## KSi2P3 [C2/c], S substitutional on P (SP), 8f lattice site located at 0.17, 0.06, 0.94
HSE06 results
remark: further charges may be stable
transition level above valence band (+1/0): 1.64 eV
transition level below conduction band (+1/0): 0.04 eV

## GaMnSe3 [C2/m]
r2SCAN+rVV10 results
exfoliation energy: 20.1 meV/Å²
exfoliation energy: 48 meV/atom
layer ionisation energy: 6.49 eV
layer electron affinity: 5.85 eV

## silicon carbide, As(i) diffusion, 4H, charge state +3
RPA+ on r2SCAN's orbitals results
remark: this method missed its lab check
migration barrier (within the (0 0 1) plane): 2.09 eV

## Zn0.933Sn0.067S [F-43m], randomly substituted solid solution
r²SCAN results
remark: The cell didn't keep the structure that is given, since its atoms moved up to 1.4 Å from their sites and the atoms of one kind of site moved 0.31 Å together, so its values are those of a distorted form
energy of formation: -0.90 eV per atom

## CuTi2 [I4/mmm], paired Cu-on-Ti and Ti-on-Cu antisites, charge: 0
r²SCAN results
energy to exchange two nearby atoms: 1.83 eV

## Sc3AsTe [P21/m], (1 0 0) surface plane, top layer Sc, then Te
r²SCAN results
tensile surface stress averaged over directions: 0.3 N/m

## germanium, S-P pair (SGe–PGe)
HSE06 results
net spin moment (charge +1): 0 μB

## Nb2BaO4 [Pbcm], missing Ba atom (VBa), under the most favorable growth conditions for the defect
r2SCAN with HSE06 band edges results
remark: further charges may be stable
formation energy with Fermi level in mid gap: -1.28 eV

## V2CsOS2 [P4/mmm], (1 0 1) surface plane, top layer a half-occupied layer of VO, then S
r²SCAN results
tensile surface stress averaged over directions: 1.1 N/m

## CdZn4Te4S [Imm2], Te vacancy, site 4d at 0 0.1 0.3, in the growth that favours it most
r2SCAN+rVV10 with HSE06 band edges results
formation energy with Fermi level in mid gap: 2.07 eV

## Cr2ZnTe4 [Fd-3m], (1 1 0) surface plane, top layer Te, then Cr and, on the other side, top layer ZnCrTe2, then Te
r2SCAN+rVV10 results
mean surface energy: 0.73 J/m²
mean tensile surface stress averaged over directions: 0.3 N/m

## Sr2YAg5S6 [C2/m]
r2SCAN with HSE06 band edges results
n type limit below conduction band: 1.07 eV